Simulation summary

With MPB, on r²SCAN with the gap of HSE06, we obtain for stannite Cu2ZnSiTe4 (I-42m, tetragonal) a minimum waveguide pitch (two guides, λ = 1550 nm) of 1079 nm.
Calculations on kesterite Cu2BeSnSe4 with MPB, on r²SCAN with the gap of HSE06 yield a minimum waveguide pitch (two guides, λ = 1550 nm) of 1148 nm.
Calculations on Cd8 S7 Te1 (F-43m, cubic) with MPB, on r²SCAN with the gap of HSE06 yield a minimum waveguide pitch (two guides, λ = 1550 nm) of 1771 nm.
Calculations on hexagonal zinc monoselenide with MPB, on r²SCAN+rVV10 with the gap of HSE06 yield a minimum waveguide pitch (two guides, λ = 1550 nm) of 1656 nm.